Crystal  Space group  Functional  Result
RuBiTe  P21/c, #14  r2SCAN shifted to the HSE06 gap + SOC  n_∞ 4.80; high-frequency dielectric constant ε_∞ 23.1; real part of the complex refractive index at 589 nm 5.08; long-wavelength birefringence 0.237; birefringence at a wavelength of 589 nm 1.304; threshold energy for direct absorption of 1 per micrometer 0.90 eV
C14H10N2O  P-1, #2  r2SCAN+rVV10  average QTAIM charge of C 0.19 e; average QTAIM charge of H 0.12 e; average QTAIM charge of O -1.26 e; average QTAIM charge of N -1.33 e
AuYOTe  Cmme, #67  r2SCAN  average volume of yttrium atoms by Bader partitioning 14.1 Å3; average volume of gold atoms by Bader partitioning 22.1 Å3; average volume of oxygen atoms by Bader partitioning 13.5 Å3; average volume of tellurium atoms by Bader partitioning 34.2 Å3
Pd8La2Sb  Amm2, #38  r2SCAN  CIELAB lightness 80; a* coordinate in CIELAB color space 0.00; CIE b* 3; C*_ab 3
AgBaLiSiS4  I-4, #82  r2SCAN  Si–S nearest-neighbor distance 2.13 Å; Li–S nearest-neighbor distance 2.50 Å; Ag–S nearest-neighbor distance 2.63 Å; Ba–S nearest-neighbor distance 3.21 Å
GaCoSc2C  P4/mmm, #123  r2SCAN  bulk modulus K 120 GPa
Y4Rh2Zn5  P2/m  r2SCAN  average volume of yttrium atoms by Bader partitioning 16.5 Å3; average volume of rhodium atoms by Bader partitioning 23.9 Å3; average volume of zinc atoms by Bader partitioning 23.2 Å3
ordered In0.5Ga0.5AlS3  C2/c, #15  r2SCAN shifted to the HSE06 gap  theoretical absorption edge offset above E_g 0.34 eV; threshold energy for direct absorption of 10 per micrometer 3.99 eV; direct optical absorption coefficient α at λ = 589 nm 0.00 per μm; ideal solar cell efficiency for a 0.5 μm thick absorber with direct absorption only 6.7 %
VTi3S4  P2/m, #10  r2SCAN  average volume of titanium atoms by Bader partitioning 10.1 Å3; average volume of vanadium atoms by Bader partitioning 10.4 Å3; average volume of sulfur atoms by Bader partitioning 20.4 Å3
RbYGeS3  P21/m  r2SCAN+rVV10 shifted to the HSE06 gap  theoretical absorption edge offset above E_g 0.13 eV; threshold energy for direct absorption of 10 per micrometer 2.64 eV; direct optical absorption coefficient α at λ = 589 nm 4.2 per μm; ideal solar cell efficiency for a 0.5 μm thick absorber with direct absorption only 22.4 %
Sn3Pt4RhLa2  P-4m2, #115  r2SCAN  average volume of lanthanum atoms by Bader partitioning 21.5 Å3; average volume of rhodium atoms by Bader partitioning 19.8 Å3; average volume of platinum atoms by Bader partitioning 23.4 Å3; average volume of tin atoms by Bader partitioning 19.6 Å3
ZnAuHf  P63/mmc, #194  r2SCAN  5d-projected local density of states at the Fermi level per eV per hafnium atom 0.83; 5d-projected local density of states at the Fermi level per eV per gold atom 0.090; 3d-projected local density of states at the Fermi level per eV per zinc atom 0.010